Calculated properties

| compound | case | method | remark | result |
|---|---|---|---|---|
| gas-phase formation of Sn(OH)2Cl2 and HCl from Sn(OH)Cl3 and H2O by protonolysis | - | ωB97X-D3(BJ) | - | entropy of reaction at 298 K and 1 bar -2.4 J/(mol K); change in zero-point energy on reaction -6.3 kJ mol⁻¹ |
| vapor-phase oxidative addition (OA) step CuI + CH4 → CuH(CH3)I | - | ωB97X-D3(BJ) | a species has a lower, rearranged form; a species is a high-lying triplet, not what would really form | entropy of reaction at 298 K and 1 bar -79.6 J/(mol K); change in zero-point energy on reaction -16.8 kJ mol⁻¹ |
| vapor-phase ligand metathesis of TaHBr4 with SiH4 giving TaH2Br3 and SiH3Br | - | ωB97X-D3(BJ) | - | entropy of reaction at 298 K and 1 bar 20.6 J/(mol K); change in zero-point energy on reaction 2.8 kJ mol⁻¹ |
| the gas-phase ligand exchange TaH(CH3)2Cl2 + BH3 → TaH2(CH3)Cl2 + BH2CH3 | - | ωB97X-D3(BJ) | - | entropy of reaction at 298 K and 1 bar 21.6 J/(mol K); change in zero-point energy on reaction 4.1 kJ mol⁻¹ |
| the gas-phase oxidative addition Ru(Me-amd)2(CO) + N2H4 → Ru(Me-amd)2(NH2)2(CO) | Me-amd: N,N'-dimethylacetamidinate | ωB97X-D3(BJ) | a species has a lower, rearranged form | entropy of reaction at 298 K and 1 bar -204.4 J/(mol K); change in zero-point energy on reaction 4.9 kJ mol⁻¹ |
| the gas-phase oxidative addition Ir(C2H4)Cp + CH4 → IrH(C2H4)(CH3)Cp | - | ωB97X-D3(BJ) | - | entropy of reaction at 298 K and 1 bar -148.3 J/(mol K); change in zero-point energy on reaction 10.1 kJ mol⁻¹ |
| the gas-phase ligand exchange Ni(CH2CHCH2)Cp + Al(CH3)3 → Ni(CH2CHCH2)(CH3) + Al(CH3)2Cp | - | ωB97X-D3(BJ) | - | entropy of reaction at 298 K and 1 bar 19.4 J/(mol K) |
| the gas-phase addition CrO2Cl2 + CH3OH → Cr(OHCH2O)(OH)Cl2 | - | ωB97X-D3(BJ) | - | entropy of reaction at 298 K and 1 bar -153.8 J/(mol K); change in zero-point energy on reaction 9.0 kJ mol⁻¹ |
| gas-phase reaction of Nb(N(CH3)2)5 with HI to form Nb(N(CH3)2)4I and HN(CH3)2 | - | ωB97X-D3(BJ) | - | entropy of reaction at 298 K and 1 bar 51.5 J/(mol K); change in zero-point energy on reaction 13.9 kJ mol⁻¹ |
| the gas-phase reaction CuCp(NH3) → CuCp + NH3 | - | PBE0-D3(BJ) | this method missed its lab check | reaction entropy at 298 K and 1 bar 120 J/(mol K) |
| vapor-phase protolysis Si(CH3)2(N(CH3)2)(OH) + H2O → Si(CH3)(N(CH3)2)(OH)2 + CH4 | - | ωB97X-D3(BJ) | - | entropy of reaction at 298 K and 1 bar -10.5 J/(mol K); change in zero-point energy on reaction 2.8 kJ mol⁻¹ |
| gas-phase ligand exchange Al(N(CH3)2)3 + Al(CH3)3 → Al(N(CH3)2)2(CH3) + Al(N(CH3)2)(CH3)2 | - | ωB97X-D3(BJ) | - | entropy of reaction at 298 K and 1 bar 12.1 J/(mol K) |
| the gas-phase ligand exchange Pt(CH2CHCH2)2 + SiCl(CH3)3 → Pt(CH2CHCH2)Cl + Si(CH2CHCH2)(CH3)3 | - | ωB97X-D3(BJ) | - | entropy of reaction at 298 K and 1 bar 41.9 J/(mol K); change in zero-point energy on reaction -1.7 kJ mol⁻¹ |
| gas-phase protolysis Ir(acac)(CO)2 + (CH3)2NNH2 → Ir(CH3N(CH3)NH)(CO)2 + Hacac | Hacac: acetylacetone (enol), acac: acetylacetonate | ωB97X-D3(BJ) | - | entropy of reaction at 298 K and 1 bar 14.4 J/(mol K); change in zero-point energy on reaction -1.2 kJ mol⁻¹ |
| gas-phase conversion of IrCl(CO)3 to Ir(SiCl3)(CO)3 via silylation by Si2Cl6 with release of SiCl4 | - | ωB97X-D3(BJ) | - | entropy of reaction at 298 K and 1 bar -8.0 J/(mol K); change in zero-point energy on reaction -0.3 kJ mol⁻¹ |
| gas-phase oxidative addition MoHCp(CO)2 + HCl → MoH2CpCl(CO)2 | - | ωB97X-D3(BJ) | - | entropy of reaction at 298 K and 1 bar -145.7 J/(mol K); change in zero-point energy on reaction 9.0 kJ mol⁻¹ |
| vapor-phase ligand metathesis of PtH3F3 with AlH3 giving PtH4F2 and AlH2F | - | ωB97X-D3(BJ) | a species has a lower, rearranged form; a species is a high-lying triplet, not what would really form | entropy of reaction at 298 K and 1 bar 17.7 J/(mol K); change in zero-point energy on reaction -2.0 kJ mol⁻¹ |
| gas-phase formation of Mo(OH)4F2 and HF from Mo(OH)3F3 and H2O by protonolysis | - | ωB97X-D3(BJ) | - | entropy of reaction at 298 K and 1 bar 0.3 J/(mol K); change in zero-point energy on reaction -1.1 kJ mol⁻¹ |
| gas-phase reaction Ru(dmpd)2 + SiH(NH2)3 → RuH(dmpd) + Si(NH2)3(CH(C(CH2)(CH3))2) | second reactant: a molecular model of a hydride on nitride; surface modeled: silicon nitride; dmpd: 2,4-dimethylpentadienyl | ωB97X-D3(BJ) | - | entropy of reaction at 298 K and 1 bar 55.9 J/(mol K); change in zero-point energy on reaction -10.7 kJ mol⁻¹ |
| the gas-phase abstraction NbI5 + SiCl3 → NbI4 + SiCl3I | - | ωB97X-D3(BJ) | - | entropy of reaction at 298 K and 1 bar -6.3 J/(mol K); change in zero-point energy on reaction 2.3 kJ mol⁻¹ |
| gas-phase ligand exchange Nb((CH3)3CN)(N(CH3)2)3 + Si2H6 → NbH((CH3)3CN)(N(CH3)2)2 + CH3N(CH3)SiH2SiH3 | - | ωB97X-D3(BJ) | - | entropy of reaction at 298 K and 1 bar 47.9 J/(mol K); change in zero-point energy on reaction 0.1 kJ mol⁻¹ |
| insertion reaction CuI + SiF2 → Cu(SiF2I) in the gas phase | - | ωB97X-D3(BJ) | a species has a lower, rearranged form | entropy of reaction at 298 K and 1 bar -147.1 J/(mol K); change in zero-point energy on reaction 6.5 kJ mol⁻¹ |
| gas-phase formation of Rh(CH3S)(CO)4 and H2 from RhH(CO)4 and CH3SH by protonolysis | - | ωB97X-D3(BJ) | - | entropy of reaction at 298 K and 1 bar -43.3 J/(mol K); change in zero-point energy on reaction -12.9 kJ mol⁻¹ |
| gas-phase formation of Si(CH3)2(OH)2 and CH4 from Si(CH3)3(OH) and H2O by protonolysis | - | ωB97X-D3(BJ) | - | entropy of reaction at 298 K and 1 bar -14.6 J/(mol K); change in zero-point energy on reaction 3.4 kJ mol⁻¹ |